Calculations on C4 Cr1 Ti3 (R-3m, no. 166) with SevenNet-0 (machine-learned potential) yield a ΔEf of -0.67 eV/atom.

With r2SCAN+rVV10, we obtain for Al2 Fe1 Ir2 Mn1 Zr2 (P-4m2, no. 115) (remark: doubtful) a ΔEf of -0.65 eV/atom.

Calculations on PbHg4S5 (I4/mmm) with PET-OMat-S (machine-learned potential) yield a ΔEf of -0.06 eV/atom.

Calculations on Mg3 N4 Si1 Sr1 (Cm, no. 8) with RPA@r2SCAN yield a ΔEf of -1.04 eV/atom.

With DFT-HSE06, we obtain for AgIn3Sb2Se2 (P-4m2) (remark: doubtful: it includes the strain energy of another functional's geometry) a ΔEf of -0.36 eV/atom.

With DFT-HSE06, we obtain for HgAs2 (Pna21) a ΔEf of -0.02 eV/atom.

Calculations on Ga3 Mg2 Si4 Sr2 Zn1 (Cm, no. 8) with PET-OMat-S (machine-learned potential) yield a ΔEf of -0.22 eV/atom.

With DFT (LDA), we obtain for C₁₄H₁₈Br₂I₂N₂ (P-1, no. 2) (remark: doubtful: it includes the strain energy of another functional's geometry) a ΔEf of -0.19 eV/atom.

With SevenNet-l3i5 (machine-learned potential), we obtain for S3 Se3 Sn4 Zn2 (C2/m, no. 12) a ΔEf of -0.41 eV/atom.

Calculations on Ag1 Al2 Cu4 Ni5 (Cm, no. 8) with DFT-r2SCAN yield a ΔEf of -0.17 eV/atom.

With MACE-MPA-0 (machine-learned potential), we obtain for Co2 Ni1 (Fd-3m, no. 227) a ΔEf of 0.24 eV/atom.

Calculations on BaNiS3 (P63/mmc) with DFT-r2SCAN yield a ΔEf of -1.14 eV/atom.

With r2SCAN+rVV10, we obtain for SnNS3 (R-3) a ΔEf of 0.20 eV/atom.

With DFT-PBEsol, we obtain for Pd4 Pt1 Ru1 Si3 (Amm2, no. 38) a ΔEf of -0.66 eV/atom.

Calculations on As1 Br2 Ca3 Cl1 (P4/mmm, no. 123) with DFT-PBEsol yield a ΔEf of -1.94 eV/atom.

Calculations on Ag3 Ti1 (Fm-3m, no. 225) with DFT-PBEsol yield a ΔEf of 0.07 eV/atom.

Calculations on TaTiVSnS8 (P2/m) with r2SCAN+D3(BJ) yield a ΔEf of -1.09 eV/atom.

Calculations on O9 Pb1 Sr3 Ti2 (P-3m1, no. 164) with DFT (LDA) (remark: doubtful: it includes the strain energy of another functional's geometry) yield a ΔEf of -2.98 eV/atom.

With r2SCAN+D4, we obtain for Ga8 S3 Se5 (P3m1, no. 156) a ΔEf of -0.73 eV/atom.

Calculations on Ca1 P1 Te1 Y1 (R3m, no. 160) with DFT-PBEsol yield a ΔEf of -1.56 eV/atom.

Calculations on PbSb2O6 (Pmma) with DFT-r2SCAN yield a ΔEf of -1.51 eV/atom.

Calculations on La1 N1 Pb1 (P4/nmm, no. 129) with optB88-vdW yield a ΔEf of -0.96 eV/atom.

Calculations on Co2 In3 Ni1 (I4/mmm, no. 139) (ordered I4/mmm structure with 56% unlike-atom pairs) with MS1 (remark: doubtful: it includes the strain energy of another functional's geometry) yield a ΔEf of -0.02 eV/atom.

With DFT (LDA), we obtain for CoNiAg14 (Cmmm) (remark: doubtful: it includes the strain energy of another functional's geometry) a ΔEf of 0.14 eV/atom.